Within r²SCAN, Ca2Cr2O5 [Pbam, No. 55] (+1% biaxial strain in the (001) plane) (remark: not the ground state) is found to have a net magnetization of 0.7 μB per atom.
Within LDA, TaReSn2S8 [Pmm2, No. 25] is found to have a near-Fermi-level density of states (DOS, window half-width ≈ 0.4 eV) of 0.339 states/eV per atom.